Calculated properties

At the B3LYP-D4/C-PCM with 12 explicit outer waters level, [Ce(HO2)(H2O)6]²⁺ dissolved in water (square antiprismatic, doublet, ligand bound by 1 O and 1 OH, protonated at coordinated O; ligand, in any protonation state: peroxide) shows an average Ce–O(ligand) bond length of 2.353 angstrom, a mean bond length from Ce to the ligand's OH of 2.562 Å, a d_avg(Ce–OH₂) of 2.584 angstrom, a H-bond count with outer waters (solute as donor) of 13 and a nHB accepted from outer-shell waters of 4.
According to B3LYP-D4/C-PCM with 12 explicit outer waters, [Ce(HO2)(OH)(H2O)5]⁺(aq) (dodecahedral, doublet, ligand bound by 1 O and 1 OH, protonated at coordinated O; ligand, in any protonation state: peroxide) has an average Ce–O(ligand) bond length of 2.410 angstrom, a mean bond length from Ce to the ligand's OH of 2.578 Å, an average cerium–hydroxide bond distance of 2.359 angstrom, a d_avg(Ce–OH₂) of 2.615 angstrom, a H-bond count with outer waters (solute as donor) of 11 and a nHB accepted from outer-shell waters of 6.